First-principles data

When a substrate-free HfO2 film 6 cation layers thick, cut parallel to the (001) plane of the antipolar Pbca crystal ((hkl) on the 10.0 × 5.2 × 5.0 Å cell, no adsorbates, 1 Si replacing Hf per 52 Å² in-plane cell, dopants in the first subsurface cation plane) is calculated with LDA on r²SCAN+rVV10 geometries (remark: the same calculation in r2SCAN+rVV10 missed its lab check; includes a lasting rearrangement of the host), the ΔE_seg of Si from the film centre (favourable if < 0) is -1.841 eV per Si.
When a freestanding (010)-oriented ZrO2 thin film 6 cation layers thick, cut from the ferroelectric orthorhombic Pca2_1 phase (polar axis c, 2×1 cell, bare, 1 Si for Zr per 54 Å² cell, dopants in the outermost cation layer) is calculated with r²SCAN on r²SCAN+rVV10 geometries (remark: the same calculation in r2SCAN+rVV10 missed its lab check), the ΔE_seg of Si from the film centre (favourable if < 0) is -0.972 eV per Si.
We ran LDA on r²SCAN+rVV10 geometries on an isolated slab of 6 cation layers cleaved from bulk rutile TiO2 (P42/mnm) along the (110) plane (1 Si_Ti in a bare 2×1 cell of 38 Å², dopants in the first subsurface cation layer) (remark: the same calculation in r2SCAN+rVV10 missed its lab check) and found that its ΔE_seg of Si from the film centre (favourable if < 0) is -0.077 eV per Si.